DFT results

At the GAM level, a neutral ruthenium monovacancy (next to 4 Al, 2 Nb and 2 Ti) in Al₃Ru₆Nb₂Ti (I4/mmm) (24-atom simulation cell) shows a density of states within about 0.4 eV of the Fermi energy of 0.393 states/eV per atom.

According to PET-MAD-S 1.6 (machine-learned potential), Ba2SrPd (Immm) has a Hill shear modulus of 8.03 GPa, an isotropic Young's modulus in the Voigt–Reuss–Hill (VRH) scheme of 20.83 GPa, a Hill-averaged Poisson ratio of 0.297, an isotropic aggregate VP of 2.607 km s⁻¹, a S-wave velocity of the polycrystalline material of 1.402 km s⁻¹ and a θD from the mean sound velocity of 128.6 K.